DFT results

HSE06+D3 run on C4Cl3CoO4Si [R3], -1.5% uniaxial strain along [11-20] finished: lattice constant c = 8.980 Å, density = 1.958 g/cm³, mean distance to the nearest neighbour = 1.469 Å, shortest distance from O to its first shell of neighbours = 1.135 Å, longest distance from O to its first shell of neighbours = 1.142 Å, mean transverse strain = 0.636 %